Task: estimate the r2SCAN meta-GGA result for interstitial Cl (Cl_i) diffusion in 3C-silicon carbide (F-43m) (path: the lowest for long-range travel, charge +1) (remark: a rival form or path lies close; not checked against measurements).
Answer: migration barrier at a hydrostatic volume change of -1.5% 1.646 eV, migration barrier at a hydrostatic volume change of +1.5% 1.599 eV, migration barrier at -2% biaxial strain in the (001) plane in the most favourable orientation 1.609 eV, migration barrier at +2% biaxial strain in the (001) plane in the most favourable orientation 1.545 eV, migration barrier at -1% strain under uniaxial stress along [110] in the most favourable orientation 1.642 eV and migration barrier at +1% strain under uniaxial stress along [110] in the most favourable orientation 1.680 eV

Q: What does r2SCAN meta-GGA give for V_Al-mediated Si_Al diffusion in theta-aluminum oxide (path: the lowest for long-range travel along one line, charge -2) (remark: a rival form or path lies close; not checked against measurements)?
A: The migration barrier at a hydrostatic volume change of -1.5% is 3.348 eV, the migration barrier at a hydrostatic volume change of +1.5% is 3.300 eV, the migration barrier at +2% biaxial strain in the (001) plane is 2.954 eV, the migration barrier at -1% strain under uniaxial stress along [100] is 3.221 eV and the migration barrier at +1% strain under uniaxial stress along [100] is 3.384 eV.

Q: What does r2SCAN meta-GGA give for H migration by the interstitial mechanism in α-quartz SiO2 (P3221) (path: the lowest for long-range travel along one line, charge -1) (remark: a rival form or path lies close; not checked against measurements)?
A: The migration barrier at a hydrostatic volume change of -1.5% is 0.285 eV, the migration barrier at a hydrostatic volume change of +1.5% is 0.323 eV, the migration barrier at -2% biaxial strain in the (001) plane is 0.234 eV, the migration barrier at +2% biaxial strain in the (001) plane is 0.392 eV, the migration barrier at -1% strain under uniaxial stress along [100] in the most favourable orientation is 0.298 eV and the migration barrier at +1% strain under uniaxial stress along [100] in the most favourable orientation is 0.353 eV.

Q: What does r2SCAN meta-GGA give for C migration by the interstitial mechanism in wurtzite ZnO (P63mc) (path: the lowest for long-range travel within one plane, charge +2) (remark: a rival form or path lies close; not checked against measurements)?
A: The migration barrier at a hydrostatic volume change of -1.5% is 0.942 eV, the migration barrier at a hydrostatic volume change of +1.5% is 1.010 eV, the migration barrier at -2% biaxial strain in the (001) plane is 0.824 eV, the migration barrier at +2% biaxial strain in the (001) plane is 1.113 eV, the migration barrier at -1% strain under uniaxial stress along [100] in the most favourable orientation is 0.942 eV and the migration barrier at +1% strain under uniaxial stress along [100] in the most favourable orientation is 0.979 eV.